crystal; space group; system; theory; remark; result
ZrP2O6F2; #164; -; vdW-DF2; "doubtful: it relaxed to a cell whose proportions differ from the given one's by over 8%; without LO-TO splitting"; highest-frequency Γ mode without LO–TO splitting 1059 cm-1
BaIrRhCu; #160; -; r2SCAN; -; "density of electronic states g(E) within roughly 0.4 eV on either side of the Fermi level 0.595 states/eV per atom; degree of spin polarisation around EF -39.54 %; largest single-site spin moment (m_max) 0.588 Bohr magnetons"
Ti2Pd5; #2; neutral palladium vacancy (next to 9 Pd and 3 Ti), 28-atom cell; HSE06; -; density of electronic states g(E) within roughly 0.4 eV on either side of the Fermi level 0.516 states/eV per atom
VOF2; #44; 2D sheet, 3 layers; HSE06+D3; -; magnetic moment per atom 0.25 μ_B/atom